TASK run on V_O + H near the interface of a-HfO2 on a-SiO2 (model 2), a-HfO2 side of interface 1, d = 1.0 Å (remark: one site in one model; the passivant doesn't stay bonded at the defect; a nearby site is lower; a lower state of another sort isn't counted; its depth differs with its charge; the same calculation in HSE06 missed its lab check) finished: (+3/+1) charge transition level above the a-HfO2 VBM = 2.26 eV
TASK run on near-interface oxygen vacancy in a-HfO2/a-Al2O3, a-Al2O3 side of interface 1, d = 5.0 Å (remark: one site in one model; includes a wider rearrangement of the stack; a lower state of another sort isn't counted; an unsure charge correction; a lower structure may be missing; the same calculation in HSE06 missed its lab check) finished: (+2/0) charge transition level above the a-HfO2 VBM = 2.94 eV